{"formula": "MgCd2Zn3O6", "sg": "C2, No. 5", "case": "(1 0 0) surface, 10.1 Å film", "xc": "MACE-MPA-0 (machine-learned potential)", "surface energy γ [J m⁻²]": 0.79}
{"formula": "TaNbCN", "sg": "R3m, No. 160", "case": "(11-20) surface, 6.3 Å film", "xc": "DFT-PBE", "remark": "doubtful: it includes the strain energy of another functional's geometry", "surface energy γ [J m⁻²]": 2.77}
{"formula": "hcp elemental silver", "sg": "P63/mmc, No. 194", "case": "(10-10) surface, 12.4 Å film", "xc": "PET-MAD-S 1.6 (machine-learned potential)", "surface energy γ [J m⁻²]": 0.95, "experimental value": "Ag (Fm-3m): mean surface energy = 1.14 J/m² (crystal-vapor)"}
{"formula": "Li4NF", "sg": "I41/a", "case": "(001) surface, 4.9 Å film", "xc": "LAK", "remark": "doubtful: it includes the strain energy of another functional's geometry", "surface energy γ [J m⁻²]": 0.80}
{"formula": "W3Mo4", "sg": "C2/m, No. 12", "case": "(1 1 0) surface, 12.9 Å film", "xc": "DFT-PBEsol", "surface energy γ [J m⁻²]": 3.48}
{"formula": "tungsten mononitride (WN)", "sg": "P63mc, No. 186", "case": "(10-10) surface, 10.0 Å film", "xc": "r2SCAN+rVV10", "remark": "doubtful: it includes the strain energy of another functional's geometry", "surface energy γ [J m⁻²]": 1.47}
{"formula": "Ti2TaWN2", "sg": "P4mm", "case": "(110) surface, 8.6 Å film", "xc": "DFT-PBE", "remark": "doubtful: it includes the strain energy of another functional's geometry", "surface energy γ [J m⁻²]": 1.38}
{"formula": "In5P2As2Sb", "sg": "I-4m2, No. 119", "case": "(1 0 0) surface, 8.6 Å film", "xc": "revTPSS", "remark": "doubtful: it includes the strain energy of another functional's geometry", "surface energy γ [J m⁻²]": 0.45}
{"formula": "TlGaAlP3", "sg": "Imm2, No. 44", "case": "(0 1 0) surface, 4.0 Å film", "xc": "r2SCAN+D3(BJ)", "remark": "doubtful: it includes the strain energy of another functional's geometry", "surface energy γ [J m⁻²]": 0.74}
{"formula": "BaCaGa4P4", "sg": "P-3m1, No. 164", "case": "(11-20) surface, 5.9 Å film", "xc": "PET-MAD-S 1.6 (machine-learned potential)", "surface energy γ [J m⁻²]": 0.86}
{"formula": "Sc3Al2N5", "sg": "Immm", "case": "(010) surface, 4.4 Å film", "xc": "PET-OMat-S+D3(BJ) (machine-learned potential)", "surface energy γ [J m⁻²]": 1.51}
{"formula": "SnSiO4", "sg": "Pmn21", "case": "(100) surface, 8.9 Å film", "xc": "DFT-PBEsol", "surface energy γ [J m⁻²]": 1.38}
{"formula": "HfNiSi2", "sg": "Pmn21", "case": "(100) surface, 7.7 Å film", "xc": "PET-OMat-S (machine-learned potential)", "surface energy γ [J m⁻²]": 1.33}
{"formula": "rutile molybdenum(IV) oxide", "case": "(1 0 0) surface, 11.7 Å film", "xc": "DFT-PBE", "surface energy γ [J m⁻²]": 1.17}
{"formula": "trirutile magnesium ditantalate", "case": "(1 0 0) surface, 7.1 Å film", "xc": "MACE-MPA-0 (machine-learned potential)", "surface energy γ [J m⁻²]": 0.99}
{"formula": "TiGeO4", "sg": "Pmn21", "case": "(100) surface, 4.4 Å film", "xc": "MACE-MPA-0 (machine-learned potential)", "surface energy γ [J m⁻²]": 1.60}
{"formula": "CoVP2", "sg": "P63/mmc, No. 194", "case": "(11-20) surface, 4.9 Å film", "xc": "MACE-MPA-0 (machine-learned potential)", "surface energy γ [J m⁻²]": 1.77}
{"formula": "wurtzite indium(III) phosphide", "case": "(10-10) surface, 7.3 Å film", "xc": "DFT-PBE", "surface energy γ [J m⁻²]": 0.49, "experimental value": "InP (F-43m): surface energy = 0.86 J/m² ((110) face, fracture surface energy)"}
{"formula": "YCd2", "sg": "P6/mmm, No. 191", "case": "(11-20) surface, 12.4 Å film", "xc": "DFT-PBE", "surface energy γ [J m⁻²]": 0.99}
{"formula": "anti-Ruddlesden-Popper Ca4P2O", "case": "(1 0 0) surface, 9.0 Å film", "xc": "DFT (r2SCAN)", "surface energy γ [J m⁻²]": 0.91}
{"formula": "TiVC2", "sg": "R-3m, No. 166", "case": "(11-20) surface, 6.0 Å film", "xc": "MACE-MPA-0 (machine-learned potential)", "surface energy γ [J m⁻²]": 2.93}
{"formula": "Ag2CuSn", "sg": "P21/m, No. 11", "case": "(0 1 0) surface, 9.1 Å film", "xc": "PET-MAD-S 1.6 (machine-learned potential)", "surface energy γ [J m⁻²]": 0.81}
{"formula": "hexagonal close-packed metallic lithium", "case": "(0001) surface, 20.0 Å film", "xc": "PET-OMat-S (machine-learned potential)", "surface energy γ [J m⁻²]": 0.45}
{"formula": "NaBiTe2", "sg": "R3m, No. 160", "case": "(11-20) surface, 7.9 Å film", "xc": "DFT (r2SCAN)", "remark": "doubtful: it includes the strain energy of another functional's geometry", "surface energy γ [J m⁻²]": 0.16}
{"formula": "NiCuAl2", "sg": "P4/mmm", "case": "(110) surface, 6.2 Å film", "xc": "DFT (LDA)", "remark": "doubtful: it includes the strain energy of another functional's geometry", "surface energy γ [J m⁻²]": 1.67}
{"formula": "Pb2SSe", "sg": "R-3m, No. 166", "case": "(11-20) surface, 8.5 Å film", "xc": "LAK", "remark": "doubtful: it includes the strain energy of another functional's geometry", "surface energy γ [J m⁻²]": 0.23}
{"formula": "NiSiAs", "sg": "F-43m", "case": "(110) surface, 3.9 Å film", "xc": "DFT (r2SCAN)", "remark": "doubtful: it includes the strain energy of another functional's geometry", "surface energy γ [J m⁻²]": 0.72}
{"formula": "BiPd", "sg": "P63/mmc, No. 194", "case": "(11-20) surface, 8.5 Å film", "xc": "DFT-PBEsol", "surface energy γ [J m⁻²]": 0.84}
{"formula": "TiAlN2", "sg": "P3m1, No. 156", "case": "(11-20) surface, 7.9 Å film", "xc": "DFT (LDA)", "remark": "doubtful: it includes the strain energy of another functional's geometry", "surface energy γ [J m⁻²]": 1.96}
{"formula": "GaAlInN3", "sg": "P3m1", "case": "(11-20) surface, 9.1 Å film", "xc": "DFT-PBEsol", "surface energy γ [J m⁻²]": 1.68}
{"formula": "magnesium germanium nitride (MgGeN2)", "sg": "P3m1, No. 156", "case": "(11-20) surface, 4.8 Å film", "xc": "PET-OMat-S (machine-learned potential)", "surface energy γ [J m⁻²]": 1.24}
{"formula": "InGaPSb", "sg": "R3m, No. 160", "case": "(11-20) surface, 6.3 Å film", "xc": "optB88-vdW", "remark": "doubtful: it includes the strain energy of another functional's geometry", "surface energy γ [J m⁻²]": 0.47}